Calculated properties

Task: estimate the DFT (PBEsol) result for NbCu [P4/mmm].
Answer: lowest optical phonon at the zone centre (negative if imaginary) 181.4 cm⁻¹, resistivity from phonons at 300 K (in the basal plane) 10.64 μΩ cm, resistivity from phonons at 300 K (along c) 22.52 μΩ cm, electron-phonon coupling constant λ 0.648 and electrons' mean free path at 300 K 4.886 nm

Q: What does r2SCAN meta-GGA give for PdNiAgIn2 [P3m1, trigonal] (under 4 GPa pressure)?
A: The resistivity from phonons at 300 K (in the basal plane) is 8.766 μΩ cm, the resistivity from phonons at 300 K (along c) is 13.98 μΩ cm, the electron-phonon coupling constant λ is 0.393 and the electrons' mean free path at 300 K is 9.983 nm.